Boltzmann equation in r²SCAN, with Mg's mass set to 65.4 gives MgZnO2 (Pna21) (temperature: 300, mass of: Mg, mass: 65.4) a κl,avg (300 K, BTE, r2SCAN, mass of one element modified) of 42.13 W/(m K), a largest eigenvalue of κ_lat (r2SCAN, phonon BTE, T = 300 K, one element's mass altered) of 44.96 W/(m K), a lowest directional κL at 300 K (r2SCAN, phonon BTE, mass of one element altered) of 40.11 W/(m K), a lattice thermal conductivity anisotropy κ_max/κ_min at 300 K with one element's mass changed (BTE, r2SCAN) of 1.12, an isotopically pure average lattice thermal conductivity at 300 K (r2SCAN, BTE, one element's mass changed) of 47.63 W/(m K) and a r²SCAN BTE mode-averaged phonon linewidth normalized by frequency at 300 K with mass substitution on one element of 0.72 %.

r2SCAN gives the (107) facet of ordered Ta₀.₆Nb₀.₄ (I4/mmm) a work function of 4.3 eV.

r2SCAN gives ScTi₂Sn (Cmcm) a color coordinate difference a* − b* of -1.5.

r2SCAN gives ZrNbO₄F (Cc) a crystal density of 4.92 g/cc, a signed distance to the hull of all other phases (positive above) of 99 meV per atom and a cohesive energy Ec of 6.76 eV/atom.